- K2MnSe2 [Ibam]: r²SCAN+rVV10 mean free path above which phonons carry half of the heat at room temperature (Boltzmann transport, r²SCAN) 16.9 nm, relative weight of four-phonon processes in the scattering of heat-conducting phonons at room temperature (r2SCAN Boltzmann transport) 12.8 %
- HfCuAu [I4mm, no. 107]: Meep, on r²SCAN polarization contrast ratio of the wire grid at a wavelength of 193 nm 20.2 dB, transmittance of the wire-grid polarizer at 193 nm 28 %
- Pd6HgTe2 [I-4m2]: r2SCAN logarithmic moment ω_log of the Eliashberg spectral function at the r2SCAN level 5.6 meV, clean-limit London penetration depth (r2SCAN) 65 nm, r2SCAN superconducting coherence length in the clean limit 345 nm, r2SCAN superconducting gap anisotropy on the Fermi surface 70 %, r2SCAN product λ⟨ω²⟩ of EPC constant and mean square phonon frequency 56 meV²
- Y2PtSe [P6_3/mmc, no. 194], temperature: 300: r2SCAN (remark: without scattering by electrons; metallic, and in good metals electrons carry most of the heat; the lattice part leaves out scattering by electrons, so may be too high) lattice thermal conductivity along the most conductive direction at room temperature (BTE, r2SCAN) 4.23 W/(m·K), isotopically pure average lattice thermal conductivity at room temperature (r2SCAN, BTE) 3.97 W/(m·K), lattice thermal conductivity κ_a at room temperature from r2SCAN BTE calculations 3.80 W/(m·K), component of the lattice thermal conductivity tensor along b at room temperature (DFT-r2SCAN, BTE) 3.80 W/(m·K), κ_L along c at room temperature (r2SCAN-BTE) 4.23 W/(m·K)
- CdAl4As4S [Cm, no. 8], (001) face: r2SCAN (remark: may be polar) surface energy σ 0.78 J/m²
- PrPd2Ga3 [P6/mmm, no. 191]: Meep, on r²SCAN extinction ratio of the wire grid at 365 nm 24.8 dB, wire-grid polarizer transmittance at 365 nm 65 %
- CaIn2N2 [R-3m, no. 166]: r2SCAN volume 16.3 Å3/atom
- 10H-silicon carbide [P3m1, no. 156], (11-21) face: r2SCAN (remark: may be polar) surface energy σ 3.30 J/m²; vs experiment: SiC (phase not stated): mean surface energy = 2.8 J/m² (ceramic)
- Cd3TeS2 [Cc, no. 9]: Boltzmann equation in r²SCAN relative coherence contribution to the lattice thermal conductivity at room temperature (BTE, r2SCAN) 2.60 %, κ_L,max/κ_L,min (r2SCAN, 300 K) 1.21, lowest directional κ_L at room temperature (r2SCAN) 3.75 W/(m·K), mean relative phonon linewidth at room temperature (r2SCAN) 1.4 %, mean κ_lat at room temperature obtained by solving the phonon Boltzmann equation with r2SCAN force constants 4.19 W/(m·K)
- Tb5SnTe5 [C2/m, no. 12], (001) face: r²SCAN+rVV10 work function φ 4.17 eV
- Ga4Sb3As [P-43m]: r²SCAN with spin-orbit coupling E_inv (r2SCAN, negative for inverted bands) 0.18 eV
- lutetium metaphosphate [Cc, no. 9], (110) face: r2SCAN surface energy σ 0.99 J/m²